Computed values

When the (21-30) surface of ZrNbGa (space group P63/mmc) is calculated with r2SCAN+rVV10, the surface energy is 2.35 J/m2.
We ran r²SCAN on the (1 0 -1) surface of Sr3Zr4Sn(AsO4)8 (space group Cm) and found that its surface energy is 0.53 J/m2.
When the (10-2) surface of CuCd8Sb15 (space group P1) is calculated with r2SCAN+rVV10 (remark: may be polar), the surface energy is 0.47 J/m2.
When the (0 1 0) surface of SrMg5Ge2 (space group Immm) is calculated with LDA, the surface energy is 0.75 J/m2.
We ran r²SCAN on the (1 1 0) surface of SnTaNbO6 (space group Cc) and found that its surface energy is 0.85 J/m2.
We ran r²SCAN on the (10-11) surface of Hf4SiN3 (space group P63/mmc) and found that its surface energy is 1.99 J/m2.
We ran r²SCAN on the (11-23) surface of Fe4RhGa2 (space group R-3m) and found that its surface energy is 2.05 J/m2.
We ran r2SCAN+rVV10 on the (0 1 0) surface of LaC2IO6 (space group C2/c) and found that its surface energy is 0.71 J/m2.
We ran r²SCAN on the (5 1 0) surface of Cu3Ga3Te4Se2 (space group C2) and found that its surface energy is 0.41 J/m2.
We ran r²SCAN on the (110) surface of Nb3V (space group Fm-3m) and found that its surface energy is 2.24 J/m2.
When the (111) surface of Na2NiF4 (space group Pbam) is calculated with r²SCAN, the surface energy is 0.60 J/m2.
When the (0 1 0) surface of LaGd3Ta12O36 (space group Cm) is calculated with r²SCAN, the surface energy is 1.19 J/m2.
We ran r²SCAN on the (1 0 2) surface of La2Au5Ge3 (space group P4mm) and found that its surface energy is 0.85 J/m2.
We ran r2SCAN+rVV10 on the (10-12) surface of La5CuBi3 (space group P63/mcm) and found that its surface energy is 0.94 J/m2.
We ran r²SCAN on the (1 1 0) surface of FePt8 (space group I4/mmm) and found that its surface energy is 1.96 J/m2.
When the (1 0 0) surface of Cu2InSe2S (space group C2/m) is calculated with r²SCAN, the surface energy is 0.24 J/m2.